Calculated properties

LAK on r2SCAN geometries run on glassy InGaZnO₄, Zn atom (bonded to 5 O; 3.94 Å from the defect) at an O vacancy (charge 0; the missing O was bonded to 3 In and 1 Ga; nearest metals In at 1.8 Å, In at 2.0 Å, In at 2.2 Å, Ga at 2.4 Å and Ga at 3.3 Å) (remark: such values missed their lab check; a learned potential made the glass) finished: quadrupole coupling C_Q of ⁶⁷Zn = 29.8 MHz